{"formula": "CoPd₂(001) surface", "sg": "Immm", "case": "12.1 Å thick film", "xc": "BEEF-vdW", "net magnetic moment [μB/atom]": 0.91}
{"formula": "Ca₃MnGa₃Ge₂", "case": "(10-10) slab, thickness ≈ 12 Å, indices referred to the ordered cell, Sr substituted for the outermost Ca", "xc": "DFT (r2SCAN)", "net magnetic moment [μB/atom]": 0.42}
{"formula": "Fe₂CrMn", "sg": "Immm", "xc": "DFT (r2SCAN)", "remark": "doubtful", "net magnetic moment [μB/atom]": 1.35}
{"formula": "Y₂Fe₃Al", "sg": "P6₃/mmc", "xc": "r²SCAN+rVV10", "net magnetic moment [μB/atom]": 0.92}
{"formula": "RuPd₅Pt₃", "sg": "Imm2", "xc": "DFT (PBEsol)", "remark": "doubtful", "net magnetic moment [μB/atom]": 0.29}
{"formula": "VSn₂S₅Se", "sg": "Cm", "case": "isolated sheet, 1L", "xc": "vdW-DF", "net magnetic moment [μB/atom]": 0.11}
{"formula": "Co2TeO3Cl2", "sg": "P21/m", "case": "sheet, 1 layer", "xc": "HISS", "net magnetic moment [μB/atom]": 0.75}
{"formula": "Mn₂Co₃Si(010) surface", "sg": "Cmmm", "case": "11.9 Å thick film", "xc": "DFT (r2SCAN)", "net magnetic moment [μB/atom]": 1.67}
{"formula": "HfTiC2", "case": "(100) film, about 10 Å thick ({110} on the underlying cubic axes), with Cr for the outermost Ti", "xc": "DFT (r2SCAN)", "net magnetic moment [μB/atom]": 0.16}
{"formula": "TiNb2Mn3", "sg": "P4/mmm", "case": "(110) surface, 8.5 Å film", "xc": "AM05", "net magnetic moment [μB/atom]": 0.37}
{"formula": "Cs₂Fe₂IBr₅", "sg": "Cm", "xc": "SCAN+rVV10", "net magnetic moment [μB/atom]": 0.80}
{"formula": "Co2Pd2Ni", "sg": "R3m", "case": "(11-20) surface, 5.2 Å film", "xc": "DFT (PBEsol)", "net magnetic moment [μB/atom]": 1.01}
{"formula": "BaY₂NiO₅(100) surface", "sg": "Immm", "case": "3.7 Å thick film", "xc": "hybrid DFT (HSE06)", "remark": "not the ground state", "net magnetic moment [μB/atom]": 0.22}
{"formula": "ZrTa₂MoS₈", "sg": "Pmm2", "xc": "r²SCAN+rVV10", "net magnetic moment [μB/atom]": 0.08}
{"formula": "CoNi2Cu2Al5", "sg": "P4mm", "xc": "DFT (PBEsol)", "net magnetic moment [μB/atom]": 0.04}
{"formula": "Na2US3", "sg": "C2/m", "xc": "hybrid DFT (HSE06)", "net magnetic moment [μB/atom]": 0.33}
{"formula": "HfTa₂Mn₃", "case": "(110) slab, thickness ~9 Å, Fe replacing the outermost Mn atoms", "xc": "DFT (r2SCAN)", "net magnetic moment [μB/atom]": 0.32}
{"formula": "IrCo₂Ni(11-20) surface", "sg": "P-6m2", "case": "6.5 Å thick film", "xc": "DFT (LDA)", "net magnetic moment [μB/atom]": 1.12}
{"formula": "Rh₅CoAl₄", "case": "(110) slab, ~8 Å thick", "xc": "hybrid DFT (HSE06)", "net magnetic moment [μB/atom]": 0.31}
{"formula": "Rb₂MnCu₂Te₄", "case": "(110) slab, thickness ≈ 8 Å, indices referred to the ordered cell, S substituted for the outermost Te", "xc": "DFT (PBEsol)", "net magnetic moment [μB/atom]": 0.33}
{"formula": "CuWO₄(001) surface", "sg": "P2₁/c", "case": "10.5 Å thick film", "xc": "DFT (PBEsol)", "remark": "not the ground state; doubtful: two programs disagree under PBEsol", "net magnetic moment [μB/atom]": 0.17}
{"formula": "Mn₂Rh₃Ge", "sg": "Cmmm", "xc": "DFT (PBEsol)", "net magnetic moment [μB/atom]": 1.51}
{"formula": "Y₂FeIrGa₄", "sg": "Amm2", "xc": "DFT (r2SCAN)", "remark": "not the ground state", "net magnetic moment [μB/atom]": 0.34}
{"formula": "RhPtNi₂(110) surface", "sg": "P4mm", "case": "3.8 Å thick film", "xc": "DFT (PBEsol)", "remark": "doubtful", "net magnetic moment [μB/atom]": 0.62}